Simulation summary

formula	symmetry	system	functional	remark	result
Ag6SnSO8	I41/amd	+1% biaxial strain in the (110) plane	HSE06 hybrid DFT	-	theoretical bandgap 0.56 eV
Nb₄Mo₂Si₃Ge	Immm	-	r2SCAN+D3(BJ)	-	near-Fermi-level density of states (DOS, window half-width ≈ 0.4 eV) 0.575 states/eV per atom; total energy with respect to the Amm2-ordered phase -0.901 meV per atom
PtZn₂Cu₄	R3m	-	PET-OMat-S (machine-learned potential)	without LO-TO splitting	highest optical phonon frequency at Γ 243 cm^-1
Ti₄SnC₂Se	P6̄m2	at p = 20 GPa	PET-OMAD-S (machine-learned potential)	-	volume 12.4 Å3/atom